Task: estimate the r²SCAN result for a (011)-oriented TiTaB2 surface in Pmc21.
Answer: surface energy γ 3.45 J m⁻²

Q: What does r²SCAN give for a (11-21)-oriented CuAl6Ge2 surface in P-62m?
A: The surface energy γ is 0.70 J m⁻².

Task: estimate the GGA-PBEsol result for a (001)-oriented PaSn4 surface in P4/mmm.
Answer: surface energy γ 0.53 J m⁻²

Task: estimate the r2SCAN+rVV10 result for the (10-17) surface of SbTe3 in R-3m.
Answer: surface energy γ 0.37 J m⁻²

Task: estimate the r²SCAN result for a (11-20)-oriented Mo2CrB6P12 surface in P-62m (no spin) (remark: may be polar).
Answer: surface energy γ 1.84 J m⁻²

Task: estimate the r2SCAN+rVV10 result for the (110) surface of Ta3Ir4In2Sb3 in P-43m.
Answer: surface energy γ 2.14 J m⁻²

Q: What does r2SCAN+U give for a (10-14)-oriented MgNi(BO3)2 surface in R-3 (no spin)?
A: The surface energy γ is 1.09 J m⁻².

Task: estimate the r2SCAN+rVV10 result for a (0001)-oriented Na2Ca2N surface in P-3m1.
Answer: surface energy γ 0.29 J m⁻²

Task: estimate the r²SCAN result for the (112) surface of PbU2O2 in I4/mmm.
Answer: surface energy γ 1.04 J m⁻²

Task: estimate the r2SCAN+rVV10 result for a (01-12)-oriented In2Ge3SiS2 surface in P3m1 (remark: may be polar).
Answer: surface energy γ 0.96 J m⁻²

Task: estimate the r²SCAN result for a (110)-oriented Be2Si surface in Fm-3m.
Answer: surface energy γ 0.91 J m⁻²

Task: estimate the r²SCAN result for a (101)-oriented Pb4La4Ti7O24 surface in I4/mmm.
Answer: surface energy γ 0.99 J m⁻²

Task: estimate the r²SCAN result for the (105) surface of FeCo5Ga4 in P4/mmm.
Answer: surface energy γ 1.86 J m⁻²

Q: What does r²SCAN give for the (110) surface of LiCdTiNbO6 in Pc?
A: The surface energy γ is 0.99 J m⁻².

Q: What does r²SCAN give for a (11-21)-oriented Pb2GeO6 surface in P321?
A: The surface energy γ is 1.01 J m⁻².

Q: What does r2SCAN+rVV10 give for a (101)-oriented KPbAs surface in Pnma?
A: The surface energy γ is 0.34 J m⁻².

Q: What does r2SCAN+rVV10 give for a (101)-oriented Ga2OCl4 surface in P-1?
A: The surface energy γ is 0.22 J m⁻².

Task: estimate the r²SCAN result for a (131)-oriented TaW2GeSi5 surface in C2.
Answer: surface energy γ 1.86 J m⁻²

Q: What does r²SCAN give for a (111)-oriented ScMnPt2 surface in P4/mmm?
A: The surface energy γ is 1.45 J m⁻².

Task: estimate the r2SCAN+rVV10 result for a (101)-oriented AgGaHfS4 surface in Imma.
Answer: surface energy γ 0.41 J m⁻²

Task: estimate the r²SCAN result for the (213) surface of anatase TiO2 in I41/amd.
Answer: surface energy γ 0.89 J m⁻²
As measured, TiO2 (anatase, I41/amd) has a mean surface energy of 0.74 J/m² (anhydrous surface).

Q: What does r²SCAN give for a (010)-oriented NaCuSiS3 surface in Cc?
A: The surface energy γ is 0.36 J m⁻².

Q: What does r²SCAN give for a (01-18)-oriented TiWRe2 surface in R-3m?
A: The surface energy γ is 3.42 J m⁻².

Q: What does r2SCAN+rVV10 give for a (001)-oriented In5SbTe4 surface in I4/mmm?
A: The surface energy γ is 0.41 J m⁻².

Q: What does r²SCAN give for a (0001)-oriented Nb2CH surface in R-3m?
A: The surface energy γ is 1.83 J m⁻².

Q: What does r²SCAN give for the (210) surface of Rb2BiNbO6 in Fm-3m?
A: The surface energy γ is 0.55 J m⁻².

Task: estimate the r²SCAN result for the (001) surface of WO3 in P21/c.
Answer: surface energy γ 0.42 J m⁻²

Q: What does r²SCAN give for a (310)-oriented Y4ZrRu2N surface in C2/c?
A: The surface energy γ is 1.44 J m⁻².

Q: What does r2SCAN+rVV10 give for the (111) surface of PaRu3C in Pm-3m?
A: The surface energy γ is 2.27 J m⁻².

Q: What does r²SCAN give for a (20-21)-oriented MoTc2C2 surface in P63/mmc?
A: The surface energy γ is 3.26 J m⁻².

Q: What does r²SCAN give for a (111)-oriented W3Ge surface in Pm-3n?
A: The surface energy γ is 2.67 J m⁻².

Q: What does r²SCAN give for a (211)-oriented Ca3Bi2O8 surface in I41/a?
A: The surface energy γ is 0.87 J m⁻².